First-principles data

parallel bilayer of MgCl2 on ZrS2 with its upper layer shifted 5/6 of the cell's long diagonal from AbC CaB stacking, strain-matched to a common lattice, stacking letters run upward with anion sites capitalized, AbC AbC falls at 1/3 by r2SCAN+rVV10 (remark: not checked against measurements) -> relative stacking energy (AbC AbC taken as zero) 37.08 meV per unit cell, vertical distance between the nearest atomic planes of adjacent layers 3.437 Å, ΔV (top vacuum − bottom vacuum) 85.0 mV
non-crystalline Y2Si2O7, reaction Si-O + HF → Si-F + H-O of one molecule with one Si-O bond, a single typical 1.64 Å bond between the attacked Si (bound to 4 O) and the leaving O (bound to 2 Si, bond angle 134°) by r2SCAN+rVV10 (remark: a learned potential made the glass; other bonds change too) -> ΔZPE of the pre-reaction complex (vs. free molecule + bare glass) 0.06 eV
decomposition of surface-bound (CH3)3CNH2 to surface-bound CH3C(CH2)(CH3)NH2 and H on Ir(111) with 2.9 coadsorbed PF3 per nm², 1.03 nm² surface supercell by harmonic transition-state theory on RPBE//rev-vdW-DF2 (remark: any barrier to entering the layer is left out; may be too fast, as any rise to the separated fragments isn't counted) -> log10 of the reactive sticking probability at 300 °C, assuming no blocking by the layer -12.6
adsorbed Co(CH2CHCH2)(CO)3 reacting with adsorbed H to give adsorbed Co(CO)3 plus adsorbed CH3CHCH2 on the Si-terminated (111) surface of CoSi2 precovered with 8.1 H per nm², 1.49 nm² surface supercell by harmonic transition-state theory on optB88-vdW//rev-vdW-DF2 (remark: the same calculation in rev-vdW-DF2 missed its lab check on clean surfaces' barriers; the layer has a lower arrangement that the search missed; the barrier may be far too high, as the path may not begin at the reactant's lowest pose; only an estimate, as no saddle converged; may be too fast, as any rise to the separated fragments isn't counted) -> log10(kf/s⁻¹) at 200 °C, per site at unit coverages -8.2, log10(kf/s⁻¹) at 300 °C, per site at unit coverages -4.4, log10(kf/s⁻¹) at 400 °C, per site at unit coverages -1.8
4H-SiC, As–vacancy complex (As_Si–Vac_Si), hk configuration on the Si sublattice, M = 2 μB (q = +1) and 3 μB (q = 0), metastable geometry in the +1 charge state by DFT (r2SCAN) (remark: the same atoms are lower as another defect; may be a broken-symmetry spin state; the spin is unsure; such values missed their lab check) -> lattice relaxation energy in charge state +1, starting from the relaxed structure of charge state 0 0.24 eV, Huang-Rhys parameter for charge state +1, from the relaxed geometry of charge state 0 3.9, ħΩ (charge +1, +1/0 configuration coordinate) 46 meV, lattice relaxation energy in charge state 0, starting from the relaxed structure of charge state +1 0.23 eV, Huang-Rhys parameter for charge state 0, from the relaxed geometry of charge state +1 3.9, ħΩ (charge 0, +1/0 configuration coordinate) 45 meV
HfZrO4 (Pc), Sr on Hf's site next to Y on Hf's site, polar orthorhombic phase, Hf and Zr in alternate (001) planes, charge 0, spin 1/2, about C1 symmetry, nucleus: O with 2 Zr at 2.07 to 2.26 Å, 1 Hf at 2.15 Å and 1 O at 2.30 Å, 2.3 Å from the atom with the most spin by hybrid DFT (HSE06) (remark: a lower, rearranged state exists) -> isotropic part of the ¹⁷O hyperfine tensor -44.7 MHz, ¹⁷O anisotropic hfi parameter (A∥ − a)/2 -42.0 MHz, ¹⁷O quadrupolar coupling constant CQ -3.71 MHz, asymmetry parameter η 0.56, atomic spin population (Voronoi partitioning) 0.253 electrons, Ns↑ − Ns↓ in the atom's PAW sphere 0.007 electrons
dissociation of adsorbed SiH3N(CH3)2 into SiH2N(CH3)2* and H* on the Ru/Si-terminated (110) surface of CsCl-type RuSi at a Cl precoverage of 7.2 nm⁻², 0.97 nm² surface supercell by rev-vdW-DF2 (remark: the barrier may be too high, as the path starts above the reactants' lowest state; the surface itself rearranges; the layer rearranges into a higher form than its reference, and a lower one may exist) -> Si-H bond length in the transition state (breaking bond) 2.19 Å, ν‡ (magnitude of the imaginary frequency, fixed slab) 581 1/cm, q_ads(TS), net Bader charge 0.07 e, ZPVE correction to the forward barrier height -0.08 eV
the aqueous equilibrium [Ga(H2O)6]³⁺ + C7H4O3²⁻ ⇌ [Ga(C7H4O3)(H2O)4]⁺ + 2 H2O, ligand, in any protonation state: salicylate by PBE0-D3(BJ)/SMD//B3LYP-D4 with no outer waters (remark: the same calculation in ωB97M-V/SMD missed its lab check; the method's mean absolute error on like measurements is 10.0 log units) -> binding constant expressed as log10 K at 25 °C 34.7
a-GaZnO (Ga:Zn = 1:1), O atom (bonded to 2 Ga and 1 Zn; 2.74 Å from the defect) at interstitial H (charge +1; as a hydroxyl; nearest metals Ga at 2.4 Å, Zn at 2.4 Å, Ga at 3.0 Å, Zn at 3.1 Å and Zn at 3.5 Å) by DFT (r2SCAN) (remark: such values missed their lab check; a learned potential made the glass) -> ¹⁷O QCC (C_Q) 3.47 MHz, electric field gradient asymmetry parameter 0.14
regular bond between Hf and O near the interface of amorphous HfO2 on monolayer MoS2, 1.6 Å into the amorphous HfO2 from interface 1, total charge 0, reaction: Hf-O + H2 → Hf-H + H-O by HISS + transition-state theory with a kT/h prefactor (remark: one path at one site in one model; not checked against measurements) -> log10 of the forward rate constant (s⁻¹) from the ZPE-corrected barrier at 125 °C 6.7, log10 of the forward rate constant (s⁻¹) from the ZPE-corrected barrier at 400 °C 9.5, log10(k_rev/s⁻¹) with zero-point energy correction at 125 °C 9.9, log10(k_rev/s⁻¹) with zero-point energy correction at 400 °C 11.4
Ge(111) surface with each topmost Ge atom bonded to one H atom, etch step (*Ge)GeH2F → *GeH + GeHF(g) (GeHF leaving), 1.25 nm² supercell by RPBE//r2SCAN+rVV10 (remark: r2SCAN+rVV10 missed its lab check on barriers) -> energy barrier 1.53 eV, effective activation energy Ea,eff (largest rise from any state to any subsequent state, desorption included) 1.53 eV
H-covered AlN(000-1), reaction GeH4(g) + H* → GeH3* + H2(g) (exchange with a surface group; the molecule's Ge atom gives one of its own H atoms to the leaving group, and takes the surface's) at a surface N atom, H on 75% of the outermost-layer atoms, 1.00 nm² cell by rev-vdW-DF2//r2SCAN+rVV10 (remark: not checked against measurements) -> energy change on reactant adsorption (adsorbed minus separated) -0.28 eV, ΔE_rxn (separated reactants → separated products) 0.00 eV, ΔE (separated reactants → adsorbed products, before desorption) -0.09 eV, desorption energy E_des of the gaseous product 0.10 eV
reaction HF* → F* + H* on Si-terminated MnP-type RhSi(011) (axes b < a < c) precovered with 17.7 F per nm², 1.58 nm² surface supercell by RPBE//rev-vdW-DF2 (remark: the layer has a lower arrangement that the search missed; the surface itself rearranges; the layer rearranges into a lower form than its reference; may include a further rebuilding of the surface; only an estimate, as no saddle converged; a reactant or product has no intact minimum) -> transition-state energy referenced to the vapor-phase reactant 1.55 eV
OH-terminated α-cristobalite SiO2(101) with 4.9 OH nm⁻² as single silanols, reaction O-AlMe2* + H2O2 → O-AlMe(OMe)* + H2O (oxidant's insertion; following O-H* + AlMe3 → O-AlMe2* + CH4; the grafted Al is bonded to one O and one OH of the surface), 1.63 nm² surface cell by HSE06-D3(BJ)//r2SCAN+rVV10 (remark: not checked against measurements; a lower path may exist) -> E_act (adsorbed reactants → TS) 1.02 eV, transition-state energy relative to the separated reactants 0.23 eV, reverse activation energy from an intermediate 5.27 eV, overall ΔE‡ including the desorption step (greatest rise from any state to any that follows it) 1.05 eV
monoclinic Ga2O3, Cl–Li complex (Cl_O–Li_Ga), charge 0, spin 1/2, on the Ga site with 4 O at a mean 1.84 Å and the O site with 3 Ga at a mean 1.91 Å, about C1 symmetry, nucleus: Cl with 1 Li at 2.27 Å and 2 Ga at 2.33 to 2.35 Å, part of the defect, 3.01 Å from the atom with the most spin by r2SCAN on HSE06 geometries -> ³⁵Cl quadrupole coupling constant 16.3 MHz, atomic spin population (Voronoi partitioning) 0.014 electrons
a-InZnO (In:Zn = 1:2), O atom (bonded to 1 In and 3 Zn; to 4 Zn without the defect; 2.73 Å from the defect) at an O vacancy (charge +2; the missing O was bonded to 3 In and 1 Zn; nearest metals In at 2.2 Å, Zn at 2.2 Å, In at 2.5 Å, In at 2.5 Å and Zn at 3.2 Å) by DFT (r2SCAN) (remark: not checked against measurements; a learned potential made the glass; includes a lasting rearrangement of the glass; without the cell's charged background, about 0.2 eV higher per unit of positive charge; with the core hole its sign may differ) -> initial-state O 1s core-level shift (CLS) from the mean O binding energy in the defect-free film 0.65 eV, initial-state contribution to the O 1s binding energy shift, referenced to the same atom with no defect present 0.43 eV
graphene-supported Zn_5 cluster, lowest-energy geometry found, no chemical reaction with the support by rev-vdW-DF2 (remark: the same calculation in r2SCAN+rVV10 missed its lab check; a larger cell may hold a lower, longer shape) -> cluster binding energy per atom vs. separated adatoms on the surface (positive = bound) 0.14 eV, binding energy of one atom to the rest of the adsorbed cluster, relative to an isolated adatom (positive if bound) 0.14 eV, ΔE per atom relative to bulk metal 0.84 eV, average binding energy per atom of the supported cluster, free-atom reference (positive = bound) 0.27 eV, fragmentation energy, N → 3 + 2 atoms, both fragments adsorbed 0.48 eV
the product complex of the gas-phase ligand exchange In(CH3)3 + TiCl4 → In(CH3)2Cl + Ti(CH3)Cl3, singlet by ωB97M-V//ωB97X-D3(BJ) (remark: not checked against measurements) -> enthalpy at 298 K with respect to the infinitely separated reactants -77.1 kJ mol⁻¹
initially bare MgO(100), after replacing 8.5 O per nm² by S, 1.41 nm² cell by r2SCAN+rVV10 (remark: a rebuilt layer, which a real surface needn't reach) -> mean net atomic charge (Bader) before modification, surface Mg that gains 2 added S neighbours 1.74 e, final-state mean Bader charge of surface magnesium bonded to 2 added S 1.72 e, initial mean bond distance to back-bonded O neighbors, intact bonds, for surface Mg that takes up 2 added S 2.092 Å, mean Mg–O back-bond length after modification, intact back bonds of surface Mg bonded to 2 added S 2.077 Å
tetragonal TiSrO3, vacant Ti site (Vac_Ti), M_tot = 0 μ_B at q = 0, M_tot = 1 μ_B at q = -1, metastable state at q = 0 by DFT (r2SCAN) (remark: a lower electronic state was found; one charge is never the lowest (negative U); one charge would lose its carrier to a band; depends on the cell's size; may include a distortion of the host itself; such barriers missed their lab check, and real ones can be far lower) -> Marcus barrier height for electron trapping at the defect with charge 0 2.40 eV, classical activation energy for hole capture at charge -1, from the CC diagram 0.39 eV, hole capture barrier from Marcus theory (initial charge state -1) 0.38 eV
In-Ga-Zn oxide (amorphous, 1:2:1 metal atomic ratio), Ga atom (with a share of the trapped electrons; neighbours O at 1.88, 1.97 and 2.03 Å; nearest metal Zn at 2.71 Å; 1.57 Å from the defect) at an O vacancy (charge 0; the missing O was bonded to 1 In, 1 Ga and 1 Zn; nearest metals Ga at 1.6 Å, Zn at 1.8 Å, In at 2.5 Å, Zn at 3.2 Å and Ga at 3.3 Å) by DFT (r2SCAN) (remark: such values missed their lab check; a learned potential made the glass) -> C_Q(⁷¹Ga) -26.1 MHz, electric field gradient asymmetry parameter 0.58
sublimation of crystalline Ni2(C8H20O4Sb)4 as intact molecules, molecular crystal, space group P-1, Z = 1 in the primitive cell by rev-vdW-DF2 (remark: this method missed its lab check on differences between like compounds; this functional's sublimation energies depend on the pseudopotentials) -> magnitude of the static lattice energy (vibrations neglected) 262.7 kJ mol⁻¹, ΔH_subl at 298 K (est., static energy less 2RT) 257.8 kJ mol⁻¹, static sublimation energy without molecular relaxation 270.7 kJ mol⁻¹, molecular relaxation energy (gas-phase minimum minus isolated molecule at its crystal geometry) -8.0 kJ mol⁻¹
MgZn3Se4 (P-43m), Ti on Mg's site, an ordered alloy by hybrid DFT (HSE06) (remark: less sure for a partly filled d or f shell; the host's gap may be too narrow; this method missed its lab check) -> (+2/+1) CTL above the VBM 0.48 eV, (+2/+1) CTL below the CBM 2.16 eV, (+1/0) CTL above the VBM 1.56 eV, (+1/0) CTL below the CBM 1.08 eV
C3≡Si• dangling bond near the SiO2/4H-SiC polar-face interfaces, model 3, 0.6 Å into the 4H-SiC from interface 1, the Si face, (0001), of 4H-SiC against SiO2, total charge 0, reaction: Si• + H2O → Si-OH + H by LC-ωPBE (remark: one path at one site in one model; the released atom ends up bonded, not free; the top is that of the reactants' approach, before the bond breaks; not checked against measurements) -> Ea (forward) 0.31 eV, reverse barrier 3.00 eV
bixbyite In2O3, Al–N complex (Al_In–N_O), charge +2, spin 1/2, on the In site with 6 O at a mean 2.19 Å, about C1 symmetry, nucleus: In with 6 O at 2.13 to 2.36 Å, 3.34 Å from the atom with the most spin by hybrid DFT (HSE06) (remark: the isotropic part lacks core polarization) -> ¹¹⁵In HFC tensor principal value closest to zero 71.5 MHz, ¹¹⁵In A-tensor principal component (middle in magnitude) 72.1 MHz, A(¹¹⁵In) principal value (largest in magnitude) 93.9 MHz
Si, As–Pt complex (As_Si–Pt_Si), net magnetization 1 μB (q = 0), 2 μB (q = -1) by HISS (remark: the spin is unsure; such values missed their lab check) -> full width at half maximum of the emission band at 0 K for hole capture at charge -1 0.13 eV
tetragonal ZrSiO4 (No. 141), P–Y complex (P_Si–Y_Zr), charge 0, atom: O with 1 P at 1.53 Å, 1 Zr at 2.23 Å and 1 Y at 2.44 Å, 1.5 Å from the defect by r2SCAN ΔSCF (remark: such values missed their lab check) -> O 1s core-level shift relative to the perfect crystal 0.91 eV, initial-state contribution to the O 1s core-level shift relative to the perfect crystal 0.62 eV, screening contribution to the O 1s binding-energy shift with respect to the pristine crystal 0.29 eV
non-crystalline SiO2 layer over a non-crystalline InGaZnO4 underlayer, O atom (bonded to 3 Si at 1.76 to 1.81 Å; 4.7 Å from the defect's centre; 5.7 Å into the amorphous SiO2 from the other interface) at an O vacancy (charge +2; 3.0 Å into the amorphous SiO2 from the interface) in a stack by hybrid DFT (HSE06) (remark: one small model of the interface; includes a wider rearrangement of the stack; atoms move off their sites) -> IAO-derived net atomic charge q(O) in the ground state -0.84 e
tetragonal IrO2 (No. 136), Co_i diffusion by DFT (r2SCAN) (remark: not checked against measurements) -> migration energy along [001] 0.18 eV, migration energy for three-dimensional diffusion 2.42 eV, dissolution energy of Co at the rate-limiting saddle point (reference: bulk cobalt) 2.23 eV
GaAs, S–vacancy complex (S_As–Vac_As), net magnetization 1 μB (q = +1), 0 μB (q = 0) by DFT (r2SCAN) (remark: one charge is never the lowest (negative U); this method missed its lab check) -> (+1/0) CTL above the VBM 0.18 eV, (+1/0) CTL below the CBM 0.78 eV
the gas-phase ligand exchange Ru(acac)2(CO)2 + Al(CH3)2Cl → Ru(acac)Cl(CO)2 + Al(acac)(CH3)2, acac: acetylacetonate by ωB97X-D3(BJ) -> singlet TS entropy with respect to the isolated reactants (step 2 of 2, 298 K, 1 bar) -218.5 J/(mol K), vibrational zero-point term in H(TS) − H(separated reactants) for elementary step 2 of 2 along the singlet route 6.3 kJ mol⁻¹
Ru(acac)2(CO)2 adsorbed on Ru(10-15) precovered with 8.9 H per nm², 1.69 nm² cell, acac: acetylacetonate by RPBE//rev-vdW-DF2 (remark: the same calculation in rev-vdW-DF2 missed its lab check on clean surfaces; an adsorbed state may be short-lived; it binds differently on the clean surface) -> adsorption energy relative to that on the clean surface (positive = destabilized) 1.25 eV